DFT results

Q: What does r2SCAN and r2SCAN+rVV10 give for BCs₃P₂ (C2/c, monoclinic)?
A: The static permittivity is 9.

Task: estimate the DFT-r2SCAN result for Y3Si5ON9 (Pbcm).
Answer: static permittivity 14

Q: What does r2SCAN and HSE06 give for Cu₂In₂O₅ (Pna2₁, orthorhombic)?
A: The static permittivity is 10.

Q: What does DFT-r2SCAN give for Ca₂P₂O₇·2H₂O (P1̄, triclinic)?
A: The static permittivity is 6.

Task: estimate the DFT-r2SCAN result for InTaO₄ (indium orthotantalate) (C2/m, monoclinic).
Answer: static permittivity 14

Q: What does r2SCAN and HSE06 give for Gd(SO₄)F (gadolinium fluoride sulfate) (Pnma, orthorhombic)?
A: The static permittivity is 8.

Task: estimate the r2SCAN+U and HSE06 result for FeO₂₄P₆Ta₃ (R3, rhombohedral).
Answer: static permittivity 10

Q: What does DFT-r2SCAN give for SrO2 (I4/mmm)?
A: The static permittivity is 12.